We ran r2SCAN+rVV10//rev-vdW-DF2 on the reaction Ti(N(CH3)2)2(HCl)(NH)* → Ti(N(CH3)2)2(NH)* + HCl* on N/Ti-terminated TiN(100) (remark: the same calculation in rev-vdW-DF2 missed its lab check; only an estimate, as no saddle converged; a reactant or product has no intact minimum; further bonds break past the saddle) and found that its reaction barrier measured from the adsorbed reactant is 0.30 eV.